Task: estimate the rev-vdW-DF2 result for Ru5Al (P-62m).
Answer: density of states within about 0.2 eV of the Fermi energy 1.240 states/eV per atom